LiAuBr2 [R-3m] / vdW-DF2 / electron band mass: 0.41 mₑ
In2BP3 [I-4m2] / mTASK (remark: doubtful) / electron band mass: 0.27 mₑ
4H-cadmium(II) bromide, sheet, layer number N = 1 / LDA / electron band mass: 0.34 mₑ
BaCa3Pd2O6 [C2] / revTPSS (remark: doubtful) / electron band mass: 0.80 mₑ
CsK2CdF5 [Immm] / r²SCAN / electron band mass: 0.54 mₑ
Bi2SO6 [C2/c] / HISS / electron band mass: 0.57 mₑ
Rb2K2BeAs2 [R-3m] / mBEEF / electron band mass: 0.31 mₑ
Sr2BiI [R-3m] / GGA-PBEsol (remark: doubtful) / electron band mass: 0.35 mₑ
beryllium selenide [P-3m1] / sX-LDA / electron band mass: 0.46 mₑ
ThZr2O6 [C2/m] / r2SCAN+D3(BJ)-ATM / electron band mass: 1.70 mₑ
Rb2MgZnAu2Te4 [C222] / HSE / electron band mass: 0.25 mₑ
RbLi2AcBiSb [C2/m] / mBEEF (remark: doubtful) / electron band mass: 0.61 mₑ
TlAsS2 [P-1] / rev-vdW-DF2 / electron band mass: 0.32 mₑ
Tl2HgSnS4 [C2] / GGA-PBEsol (remark: doubtful) / electron band mass: 0.39 mₑ
AgAlSiSe4 [I-4] / LDA / electron band mass: 0.19 mₑ
LiCd2GaTe4 [I-42m] / PBEsol+D3(BJ) / electron band mass: 0.13 mₑ
Na3Ba2CaSb2Bi [Amm2] / HSE / electron band mass: 0.13 mₑ
RbAg2AuSe2 [C2/m] / SG4 / electron band mass: 0.35 mₑ
Na3BrI2 [I4/mmm] / WC / electron band mass: 0.34 mₑ
BaSn2Te3 [P-3m1] / r²SCAN / electron band mass: 0.20 mₑ
Sr6AsP2At3 [C2/m] / GGA-PBEsol (remark: doubtful) / electron band mass: 0.42 mₑ
Mg5VO6 [C2/m] / mBEEF / electron band mass: 0.36 mₑ
BaBi2F12 [P-1] / r2SCAN+D4 / electron band mass: 0.96 mₑ
CuAsO2 [P-1] / MS1 / electron band mass: 0.86 mₑ